Computed values

When a CuAgGa4(100) slab (P4/mmm, No. 123) (terminated by a half layer of AgGa2, with CuGa2 beneath) is calculated with DFT (r2SCAN), the surface energy per unit area is 0.91 J/m².